DFT results

When one potassium atom on an unsupported 1T-phase PtSe<sub>2</sub> monolayer with one selenium vacancy on the upper side is calculated with r²SCAN+rVV10 (remark: this method missed its lab check; may not be converged), the transition-state energy relative to the isolated atom, for passage through the sheet is 1.37 eV, the energy relative to bulk K at the transition state for passing through is 2.29 eV and the transition-state energy of through-layer migration, adatom on the pristine layer as reference is 3.40 eV.
When SiN(C(CH3)(NCH3))(CH3) adsorbed on Ir(111) is calculated with rev-vdW-DF2 (remark: this method missed its lab check), the formation energy relative to CH<sub>4</sub>(g), NH<sub>3</sub>(g), SiH<sub>4</sub>(g) and H<sub>2</sub>(g) is 1.41 eV.
When an interstitial hydrogen atom next to a fluorine-on-oxygen substitution in α-aluminium oxide (space group R-3c) (charge -2, C1 symmetry, local vibrational mode: the 2nd highest of 3, a bend or wag of H across its bonds to Al and Al) is calculated with HSE06 at r²SCAN's lattice, the vibrational wavenumber in the harmonic approximation using a cell with 80 sites and a single k point is 1360 cm^-1.
We ran scalar-relativistic PBE0 on an isolated neutral O–Pt atom pair (b = 0 trajectory on the lowest electronic state found, as a function of relative translational energy) (remark: not checked against measurements) and found that its internuclear separation at closest approach for E = 300 eV is 0.688 Å, its internuclear separation at closest approach for E = 1000 eV is 0.4896 Å and its internuclear separation at closest approach for E = 3000 eV is 0.3316 Å.
We ran optB88-vdW//rev-vdW-DF2 on the reaction Al(dmap)* → Al* + dmap* on Ni(111) (dmap: 1-dimethylamino-2-propoxide) (remark: the same calculation in rev-vdW-DF2 missed its lab check; DFT didn't follow the whole path) and found that its E<sub>a</sub> from the adsorbed reactant is 1.76 eV.
We ran ωB97M-V/C-PCM//B3LYP-D4 on Si–N bond cleavage in the silicon nitride cluster model Si(NH<sub>2</sub>)<sub>3</sub>-NH<sub>2</sub> by F⁻ with NH<sub>4</sub>⁺ in aqueous solution (3 additional explicit water molecules, 1 M preassociated etchant, alternative associative pathway, not the lowest path found) (remark: this method missed its lab check; ωB97M-V's Si-N barriers are far below those from measured etch rates) and found that its overall free-energy barrier ΔG‡ (25 °C, largest climb from the reactants or any earlier minimum) is 54.4 kJ/mol.
We ran rev-vdW-DF2 on SiCl4 adsorbed on bare Cu(100) (coverage 0.99 per nm², reacted: split into SiCl3 (on Cu) and Cl (on Cu), 1 Si-Cl bond opened) (remark: the same calculation in r2SCAN+rVV10 missed its lab check; other products may be lower) and found that its reaction energy for chemisorption from the gas, with reaction at the surface (negative = exothermic) is -1.51 eV.
When Br on O's site in HfZrO4 (space group P-1) (an ordered alloy, on the 2i site with 1 Hf + 2 Zr + 1 O neighbours at a mean 2.20 Å) is calculated with DD-RSH-CAM (remark: a lower state may be missing; a further charge may be stable; this method missed its lab check), the highest stable charge q is 1 e.
We ran optB88-vdW//rev-vdW-DF2 on the reaction TiCpCl2* → TiCl2* + (Cp)* on Al-terminated γ-TiAl(110) (remark: this method puts whole depositions too far uphill) and found that its reaction energy with each species adsorbed separately is 0.83 eV.
We ran RPBE//rev-vdW-DF2 on the surface reaction SiCl<sub>3</sub>OCH(CH<sub>2</sub>N(CH<sub>3</sub>)<sub>2</sub>)(CH<sub>3</sub>)(ads) → dmap(ads) + SiCl<sub>3</sub>(ads) on δ-Ni<sub>2</sub>Si(100) (Ni termination, b < a < c) (dmap: 1-dimethylamino-2-propoxide) (remark: not checked against measurements) and found that its reaction energy with each species adsorbed separately is -0.59 eV.
We ran harmonic transition-state theory on optB88-vdW//rev-vdW-DF2 on ligand dissociation AlH(N(CH<sub>3</sub>)<sub>2</sub>)* → AlH* + N(CH<sub>3</sub>)<sub>2</sub>* on the Al/Rh-terminated (110) facet of RhAl (remark: the same calculation in rev-vdW-DF2 missed its lab check on barriers) and found that its log10 of the forward rate coefficient in s⁻¹ at 200 °C is 1.9, its log10 of the forward rate coefficient in s⁻¹ at 300 °C is 3.5, its log10 of the forward rate coefficient in s⁻¹ at 400 °C is 4.7 and its log10 k<sub>b</sub> (s⁻¹ per site, unit coverages) at 300 °C is 10.9.
When a surface Ni atom (bonded to H, 6 Al and 3 Ni, and to Se of the adsorbate; 0.1 Å below the adsorbate-free surface's top heavy atom; one of 2 alike) beside reacted H2Se (split into Se (on Al and Ni) and 2 × H (on Ni)) on clean NiAl(110) surface (adsorbate coverage of 1.08 per nm²) is calculated with PBEsol ΔSCF on r²SCAN+rVV10 geometries (remark: its lab check passed, but had no case like this; other products may be lower), the nickel 2p3/2 electron binding energy below the Fermi level after calibration against a single experimental peak is 852.78 eV and the binding energy offset of the nickel 2p3/2 photoemission peak from the substrate's own peak is -0.09 eV.
When a C atom (bonded to H, O and 2 C) of intact adsorbed AlMe2(OiPr) on AlN(0001) with 0.75 ML NH<sub>2</sub> and 0.25 ML NH<sub>3</sub> together capping every top Al atom (adsorbate coverage of 1.00 per nm²) is calculated with PBEsol ΔSCF on r²SCAN+rVV10 geometries (remark: its lab check passed, but had no case like this; the slab has an unscreened polarization field; the slab's own field lowers the top's lines by roughly 0.55 eV against the substrate's), the C 1s binding energy (referenced to the vacuum level of the adsorbate-free surface, calibrated to one measured line) is 290.39 eV.
When a stack of amorphous SiO2 on amorphous InGaZnO4 (model 2) (interface #1) is calculated with HSE (remark: one small model of the interface; this method missed its lab check), the hole barrier from the VBM of amorphous InGaZnO<sub>4</sub> to the VBM of amorphous SiO<sub>2</sub> (valence band offset) is 1.47 eV and the ΔE<sub>C</sub> = E<sub>C</sub>(a-SiO<sub>2</sub>) − E<sub>C</sub>(a-InGaZnO<sub>4</sub>) is 3.38 eV.
When 180° domain wall on (010) in ferroelectric orthorhombic Pca2_1 Hf<sub>0.5</sub>Zr<sub>0.5</sub>O<sub>2</sub> with Si substituted for Hf at the wall (with the tetragonal pattern kept and the polar layers in register, cations ordered in planes that alternate along c, at +1% biaxial strain across the polar axis, charge 0, defect at (0, 0, 0) of the non-polar parent's cell, one defect per 53 Å² of wall, wall moving with oxygen staying in its cation tetrahedron) is calculated with LDA on r²SCAN+rVV10 geometries (remark: not checked against measurements), the pristine-wall migration barrier for the same area of wall is 0.138 eV.
When carbon-doped Hf<sub>0.5</sub>Zr<sub>0.5</sub>O<sub>2</sub> in the polar Pca2_1 phase, C on 3.12% of cation sites (stress-free boundary conditions, one quasirandom Zr<sub>16</sub>Hf<sub>15</sub>CO<sub>64</sub> simulation cell, whole-cell polarization switching that swaps polar and spacer layers) is calculated with GGA-PBEsol (remark: not checked against measurements), the barrier height for polarization switching is 77.9 meV per formula unit, the relative energy of the reversed state (initial state = 0, dopants not redistributed) is 55.7 meV per formula unit and the c-axis spontaneous polarization, half the polarization change on switching is 47.7 μC/cm².
When the [1-11] step on the (110) surface of tungsten disilicide (C11b structure, unreconstructed, one layer high, from the vicinal (2 1 -1) surface with terraces 5.9 Å wide, second lowest-energy edge termination in PBEsol at midway chemical potentials, whose least coordinated atom is Si with 5 neighbours, with 1 more Si atom per period than the crystal and its terraces would have) is calculated with LDA on rescaled PBEsol geometries (remark: the same calculation in r2SCAN+rVV10 missed its lab check), the ledge energy per edge period with μ at the mean of its pure-element bounds is 541 meV, the ledge energy per unit length at the centre of the chemical potential window set by the pure elements is 120.1 meV/Å, the tungsten-rich step-edge formation energy per repeat (μ_W at its pure-element value) is 865 meV and the silicon-rich step-edge formation energy per repeat (μ_Si at its pure-element value) is 217 meV.
When a C atom (in C6H16HfN2; bonded to 3 H and N; one of 2 alike) of the adsorbed product of the step O-H* + O-Hf(NEtMe)3* → (O)2Hf(NEtMe)2* + HNEtMe (earlier: Hf(NEtMe)4 binds at O-H and loses NEtMe as HNEtMe) on hydroxylated monoclinic HfO2(001), with 7.6 bridging OH per nm² (coverage 0.95 per nm²) is calculated with r²SCAN on r²SCAN+rVV10 geometries (remark: the product may have lower forms), the ground-state Bader charge of C is 0.37 e, the atoms-in-molecules (AIM) charge on C with the core vacancy present and its charge counted is -0.77 e, the change in adsorbate Bader electron population from the ground state to the core-hole state (overestimates electron transfer) is 0.17 and the peak-to-peak variation of the initial-state carbon 1s shift among like atoms is 0.08 eV.
When a surface Ru atom (bonded to 9 Ru, and to Cl and W of the adsorbate; 0.1 Å above the adsorbate-free surface's top heavy atom; one of 2 alike) beside the adsorbed product of the step WCl5 → WCl4* + Cl* on adsorbate-free Ru (0001) facet (adsorbate coverage of 0.99 per nm²) is calculated with r²SCAN ΔSCF on r²SCAN+rVV10 geometries (remark: its lab check passed, but had no case like this; the product may have lower forms), the ruthenium 3d5/2 electron binding energy below the Fermi level after calibration against a single experimental peak is 279.69 eV, the binding energy offset of the ruthenium 3d5/2 photoemission peak from the substrate's own peak is -0.31 eV, the Ru 3d5/2 core-level shift excluding final-state screening, relative to the same line of the substrate is -0.27 eV and the Ru 3d5/2 final-state shift vs. the substrate line is -0.04 eV.
We ran r²SCAN on HSE06 geometries on interstitial gallium in gallium(III) phosphide (spin-1/2 center with charge +2 and near-T<sub>d</sub> symmetry) and found that its combined contribution of all gallium atoms to the net spin magnetisation is 0.61 electrons and its combined contribution of all phosphorus atoms to the net spin magnetisation is 0.39 electrons.
When an isolated neutral O–Si atom pair (b = 0 trajectory on the lowest electronic state found, as a function of relative translational energy) is calculated with scalar-relativistic LDA (remark: not checked against measurements), the internuclear separation at closest approach for E = 1 eV is 1.113 Å, the internuclear separation at closest approach for E = 3 eV is 1.090 Å, the internuclear separation at closest approach for E = 10 eV is 1.027 Å, the internuclear separation at closest approach for E = 30 eV is 0.916 Å, the internuclear separation at closest approach for E = 100 eV is 0.722 Å and the internuclear separation at closest approach for E = 300 eV is 0.4965 Å.
We ran a collision-limit estimate on CCSD(T)//PBE0-D3(BJ) on the gas-phase reaction Si(NHEt)(OMe)3 → Si(OMe)3 + NHEt (remark: not checked against measurements) and found that its log10 of the upper-bound first-order rate constant (s⁻¹) in the high-pressure limit at 200 °C is -30.7, its log10 of the upper-bound first-order rate constant (s⁻¹) in the high-pressure limit at 300 °C is -21.9 and its log10 of the upper-bound first-order rate constant (s⁻¹) in the high-pressure limit at 400 °C is -15.7.
We ran RPBE//r²SCAN+rVV10 on the reaction Mg* + 2 Htfac(g) → Mg vacancy holding 2 H + Mg(tfac)2(g) (tfac = trifluoroacetylacetonate) at a top Mg atom (originally bonded to 5 O) on bare MgO(100) (1.41 nm² cell) (remark: r2SCAN+rVV10 missed its lab check on which materials etch) and found that its ΔE<sub>rxn</sub> per atom removed (overall reaction) is -0.15 eV.
We ran r²SCAN-D4//ωB97X-D3(BJ) on the dissociative attachment process e + CH<sub>2</sub>FI → H + CHFI⁻ in the gas phase (remark: not checked against measurements) and found that its 0 K thermochemical limit for the reaction is 2.56 eV.
When Cd<sub>2</sub>Au<sub>4</sub>Ca (space group I4/mmm) (r²SCAN geometry) is calculated with LAK, the G/A (ballistic) across (001) is 0.445 ×10¹⁵ S/m², the G/A (ballistic) across (100) is 0.485 ×10¹⁵ S/m², the G/A (ballistic) across (110) is 0.473 ×10¹⁵ S/m², the G/A (ballistic) across (101) is 0.457 ×10¹⁵ S/m² and the G/A (ballistic) across (111) is 0.464 ×10¹⁵ S/m².
When an O atom (bonded to 2 In, 1 Ga and 1 Zn; 3.92 Å from the defect) at an O vacancy holding one H (charge +1; as H on metal; the missing O was bonded to 1 In and 2 Ga; nearest metals Ga at 1.9 Å, Ga at 1.9 Å, In at 2.7 Å, Zn at 3.4 Å and In at 3.5 Å) in amorphous mixed oxide of indium, gallium and zinc in the atomic proportions 1:3:2 is calculated with r²SCAN (remark: such values missed their lab check; a learned potential made the glass), the ¹⁷O quadrupolar coupling constant C_Q is -2.58 MHz and the electric field gradient asymmetry parameter is 0.54.
We ran r²SCAN on Cl on Cu's site in Cu3Al (space group Pmmn) (the 4e Cu site, with the a axis shorter than b) and found that its relaxation volume in a 192-site supercell is 11.2 Å3, its separation between the defect atom and its nearest Al neighbour is 2.44 Å, its distance of the Cl defect atom from the centre of its site is 0.36 Å and its QTAIM charge of the Cl defect atom is -0.83 e.
We ran PBEsol on HSE06 geometries on interstitial H (charge +1; 5.4 Å into the amorphous SiO2 from the interface; nearest its centre are H at 0.0 Å, O at 1.0 Å and O at 2.1 Å) in a stack of SiO<sub>2</sub>/Si(001) (model 2) (remark: atoms' shifts narrowly missed their lab check; one small model of the interface) and found that its defect-induced O 1s core-level binding energy shift (initial-state approximation, single atom at 2.8 Å from the defect centre, higher-valued of 2 groups there) is 1.25 eV, its change in initial-state Si 2p binding energy caused by the defect at one atom 2.9 Å from its centre is 1.02 eV, its change in initial-state Si 2p binding energy caused by the defect at one atom 3.1 Å from its centre is 0.82 eV, its change in initial-state O 1s binding energy caused by the defect at one atom 3.1 Å from its centre is 1.14 eV, its change in initial-state O 1s binding energy caused by the defect at one atom 3.3 Å from its centre is 0.73 eV and its defect-induced O 1s XPS binding energy shift in the initial-state approximation, averaged over 3 atoms located 3.4 Å from the center of the defect is 1.18 eV.
We ran r²SCAN+rVV10 on Al/RuAl(110) (single adatom, bare surface) (remark: this method missed its lab check on metal adatoms; the program warned about an electronic state; the slab's magnetism may be an artefact) and found that its E<sub>ad</sub>, free-atom reference (negative for exothermic adsorption) is -4.535 eV.
We ran PW6B95-D3(BJ)//ωB97X-D3(BJ) on the reactant-complex minimum on the gas-phase potential energy surface for the oxidative addition CuI + HCl → CuHClI (2S+1 = 1) (remark: not checked against measurements) and found that its 298 K enthalpy referenced to the isolated reactants is -65.3 kJ/mol.
When a Ga atom (neighbours O at 1.86, 1.87 and 1.87 Å; H at 1.53 Å; nearest metal Ga at 2.95 Å; 1.53 Å from the defect) at an O vacancy holding one H (charge 0; as H on metal; the missing O was bonded to 3 Ga; nearest metals Ga at 1.8 Å, Ga at 2.0 Å, Ga at 2.1 Å, Ga at 3.2 Å and Ga at 3.4 Å) in Ga<sub>2</sub>O<sub>3</sub> in the amorphous state is calculated with LAK on r²SCAN geometries (remark: a learned potential made the glass; this form is never the stable one in HSE06), the spin-up minus spin-down s-electron count in the atomic PAW sphere is 0.012 electrons, the p component of the local spin magnetization in the PAW sphere is 0.015 electrons and the d-projected spin population within the atomic PAW sphere is 0.004 electrons.
When the gas-phase dissociative ionization e⁻ + PMe2(NEt2) → PMe2⁺ + NEt2 + 2 e⁻ is calculated with PBE0-D3(BJ)//ωB97X-D3(BJ) (remark: not checked against measurements), the 0 K thermochemical limit for the reaction is 10.73 eV.